Within r2SCAN, quasi-harmonic to first order, Ca2Hf7O16 [R-3, #148] is found to have a mean linear thermal expansion coefficient at 300 K from r2SCAN of 7.4 10⁻⁶/K, a r2SCAN average linear TEC in the range 300–1000 K of 8.6 10⁻⁶/K, an average Grüneisen parameter at 300 K (r2SCAN) of 1.61 and an isochoric temperature derivative of pressure at 300 K from r2SCAN of 4.23 MPa/K.
Cs2SnSe2S [C2/m] was studied in r2SCAN+rVV10, quasi-harmonic to first order, where its mean linear thermal expansion coefficient at 300 K from r2SCAN equals 26.3 10⁻⁶/K, its average Grüneisen parameter at 300 K (r2SCAN) equals 1.15 and its isochoric temperature derivative of pressure at 300 K from r2SCAN equals 1.21 MPa/K.
Within r2SCAN, quasi-harmonic to first order, ScWMo2 [P4/nmm, #129] is found to have a mean linear thermal expansion coefficient at 300 K from r2SCAN of 5.7 10⁻⁶/K, a r2SCAN average linear TEC in the range 300–1000 K of 6.0 10⁻⁶/K, an average Grüneisen parameter at 300 K (r2SCAN) of 1.08, an isochoric temperature derivative of pressure at 300 K from r2SCAN of 2.40 MPa/K, a r2SCAN a-axis CTE at 300 K of 5.2 10⁻⁶/K and a linear thermal expansion coefficient along the b axis at 300 K (r2SCAN) of 5.2 10⁻⁶/K.
Within r2SCAN, quasi-harmonic to first order, LiFe7Co16Sn7P [F-43m, #216] is found to have a mean linear thermal expansion coefficient at 300 K from r2SCAN of 10.4 10⁻⁶/K, a r2SCAN average linear TEC in the range 300–1000 K of 11.2 10⁻⁶/K, an average Grüneisen parameter at 300 K (r2SCAN) of 1.83 and an isochoric temperature derivative of pressure at 300 K from r2SCAN of 5.41 MPa/K.
Ti2NbAu2B4 [P-3, #147] was studied in r2SCAN, quasi-harmonic to first order, where its mean linear thermal expansion coefficient at 300 K from r2SCAN equals 8.9 10⁻⁶/K, its r2SCAN average linear TEC in the range 300–1000 K equals 10.2 10⁻⁶/K, its average Grüneisen parameter at 300 K (r2SCAN) equals 2.00 and its isochoric temperature derivative of pressure at 300 K from r2SCAN equals 5.19 MPa/K.
Within r2SCAN, quasi-harmonic to first order, xenotime-type GdAsO4 is found to have a mean linear thermal expansion coefficient at 300 K from r2SCAN of 3.6 10⁻⁶/K, a r2SCAN average linear TEC in the range 300–1000 K of 4.5 10⁻⁶/K, an average Grüneisen parameter at 300 K (r2SCAN) of 0.61 and an isochoric temperature derivative of pressure at 300 K from r2SCAN of 1.38 MPa/K.
Within r2SCAN, quasi-harmonic to first order, MgNbIrZn [F-43m, #216] is found to have a mean linear thermal expansion coefficient at 300 K from r2SCAN of 9.3 10⁻⁶/K, a r2SCAN average linear TEC in the range 300–1000 K of 9.7 10⁻⁶/K, an average Grüneisen parameter at 300 K (r2SCAN) of 1.90 and an isochoric temperature derivative of pressure at 300 K from r2SCAN of 4.71 MPa/K.
Within r2SCAN, quasi-harmonic to first order, Ta4BeSi3As4 [P-42m, #111] is found to have a mean linear thermal expansion coefficient at 300 K from r2SCAN of 7.3 10⁻⁶/K, a r2SCAN average linear TEC in the range 300–1000 K of 8.0 10⁻⁶/K, an average Grüneisen parameter at 300 K (r2SCAN) of 1.53, an isochoric temperature derivative of pressure at 300 K from r2SCAN of 3.59 MPa/K, a r2SCAN a-axis CTE at 300 K of 7.6 10⁻⁶/K and a linear thermal expansion coefficient along the b axis at 300 K (r2SCAN) of 7.6 10⁻⁶/K.
Within r2SCAN, quasi-harmonic to first order, Na2GeO3 [Cmc2_1, #36] is found to have a mean linear thermal expansion coefficient at 300 K from r2SCAN of 16.2 10⁻⁶/K, a r2SCAN average linear TEC in the range 300–1000 K of 18.1 10⁻⁶/K, an average Grüneisen parameter at 300 K (r2SCAN) of 1.19 and an isochoric temperature derivative of pressure at 300 K from r2SCAN of 2.79 MPa/K.
Within r2SCAN, quasi-harmonic to first order, BaSrAlTaO6 [F-43m, #216] is found to have a mean linear thermal expansion coefficient at 300 K from r2SCAN of 8.2 10⁻⁶/K, a r2SCAN average linear TEC in the range 300–1000 K of 9.6 10⁻⁶/K, an average Grüneisen parameter at 300 K (r2SCAN) of 1.67 and an isochoric temperature derivative of pressure at 300 K from r2SCAN of 4.38 MPa/K.
Within r2SCAN, quasi-harmonic to first order, BaCa7W8O32 [P-4, #81] is found to have a mean linear thermal expansion coefficient at 300 K from r2SCAN of 13.0 10⁻⁶/K, a r2SCAN average linear TEC in the range 300–1000 K of 14.2 10⁻⁶/K, an average Grüneisen parameter at 300 K (r2SCAN) of 1.28 and an isochoric temperature derivative of pressure at 300 K from r2SCAN of 2.97 MPa/K.
CsPaO3 [Pm-3m, #221] was studied in r2SCAN, quasi-harmonic to first order, where its mean linear thermal expansion coefficient at 300 K from r2SCAN equals 8.8 10⁻⁶/K, its r2SCAN average linear TEC in the range 300–1000 K equals 9.5 10⁻⁶/K, its average Grüneisen parameter at 300 K (r2SCAN) equals 1.75 and its isochoric temperature derivative of pressure at 300 K from r2SCAN equals 3.67 MPa/K.
Within r2SCAN, quasi-harmonic to first order, CsYSc4Zr2N8 [R-3m, #166] is found to have a mean linear thermal expansion coefficient at 300 K from r2SCAN of 11.0 10⁻⁶/K, a r2SCAN average linear TEC in the range 300–1000 K of 12.1 10⁻⁶/K, an average Grüneisen parameter at 300 K (r2SCAN) of 2.18 and an isochoric temperature derivative of pressure at 300 K from r2SCAN of 5.33 MPa/K.
Within r2SCAN, quasi-harmonic to first order, Sc2Os [I4/mmm, #139] is found to have a mean linear thermal expansion coefficient at 300 K from r2SCAN of 7.3 10⁻⁶/K, a r2SCAN average linear TEC in the range 300–1000 K of 8.0 10⁻⁶/K, an average Grüneisen parameter at 300 K (r2SCAN) of 0.80, an isochoric temperature derivative of pressure at 300 K from r2SCAN of 1.53 MPa/K, a r2SCAN a-axis CTE at 300 K of 4.4 10⁻⁶/K and a linear thermal expansion coefficient along the b axis at 300 K (r2SCAN) of 4.4 10⁻⁶/K.
Within r2SCAN, quasi-harmonic to first order, LaLuTiO5 [Pnma, #62] is found to have a mean linear thermal expansion coefficient at 300 K from r2SCAN of 8.4 10⁻⁶/K, a r2SCAN average linear TEC in the range 300–1000 K of 9.5 10⁻⁶/K, an average Grüneisen parameter at 300 K (r2SCAN) of 1.34 and an isochoric temperature derivative of pressure at 300 K from r2SCAN of 3.10 MPa/K.
CsScTe2 [R-3m] was studied in r2SCAN+rVV10, quasi-harmonic to first order, where its mean linear thermal expansion coefficient at 300 K from r2SCAN equals 15.1 10⁻⁶/K, its r2SCAN average linear TEC in the range 300–1000 K equals 15.4 10⁻⁶/K, its average Grüneisen parameter at 300 K (r2SCAN) equals 1.32 and its isochoric temperature derivative of pressure at 300 K from r2SCAN equals 1.50 MPa/K.
Within r2SCAN, quasi-harmonic to first order, MgZnAlO2(BO3) [Pbam] is found to have a mean linear thermal expansion coefficient at 300 K from r2SCAN of 8.0 10⁻⁶/K, a r2SCAN average linear TEC in the range 300–1000 K of 9.8 10⁻⁶/K, an average Grüneisen parameter at 300 K (r2SCAN) of 1.42 and an isochoric temperature derivative of pressure at 300 K from r2SCAN of 4.27 MPa/K.
Within r2SCAN, quasi-harmonic to first order, Ti2GeSi3 [Pmma, #51] is found to have a mean linear thermal expansion coefficient at 300 K from r2SCAN of 10.0 10⁻⁶/K, a r2SCAN average linear TEC in the range 300–1000 K of 11.0 10⁻⁶/K, an average Grüneisen parameter at 300 K (r2SCAN) of 1.48 and an isochoric temperature derivative of pressure at 300 K from r2SCAN of 3.63 MPa/K.
Within r2SCAN+rVV10, quasi-harmonic to first order, Cs3VTe4 [Pnma, #62] is found to have a mean linear thermal expansion coefficient at 300 K from r2SCAN of 30.3 10⁻⁶/K, an average Grüneisen parameter at 300 K (r2SCAN) of 1.35 and an isochoric temperature derivative of pressure at 300 K from r2SCAN of 1.23 MPa/K.
NaErPd6O8 [Pm-3, #200] was studied in r2SCAN, quasi-harmonic to first order, where its mean linear thermal expansion coefficient at 300 K from r2SCAN equals 7.3 10⁻⁶/K, its r2SCAN average linear TEC in the range 300–1000 K equals 8.8 10⁻⁶/K, its average Grüneisen parameter at 300 K (r2SCAN) equals 1.38 and its isochoric temperature derivative of pressure at 300 K from r2SCAN equals 3.86 MPa/K.
Within r2SCAN, quasi-harmonic to first order, Li3NbO4 [I-42m, #121] is found to have a mean linear thermal expansion coefficient at 300 K from r2SCAN of 15.0 10⁻⁶/K, a r2SCAN average linear TEC in the range 300–1000 K of 18.5 10⁻⁶/K, an average Grüneisen parameter at 300 K (r2SCAN) of 1.05 and an isochoric temperature derivative of pressure at 300 K from r2SCAN of 2.75 MPa/K.